Simulation summary

Q: What does DFT (PBE) give for a two-dimensional crystal of OS2Se3Sn3?
A: The mixing energy relative to isostructural Sn3Se4S2 and Sn3S2O4 sheets is 40.87 meV atom⁻¹.